Simulation summary

We ran rev-vdW-DF2 on the band of the scissor of OH2 bonded to Y (one mode per cell) at the reacting site before the step Y-O-H* + HfCl4 → Y-O-HfCl3* + HCl (earlier: YCp3 binds at O-H and loses Cp as CpH, then H2O replaces the grafted group's Cp with OH, releasing CpH (twice)) on α-cristobalite SiO2(101) with a single-silanol density of 4.9 nm⁻² (computational cell 1.6 nm² in area) (remark: such values missed their lab check in r2SCAN+rVV10; one OH had gained or lost an atom beforehand, which the equation doesn't show) and found that its harmonic wavenumber is 1536 cm⁻¹.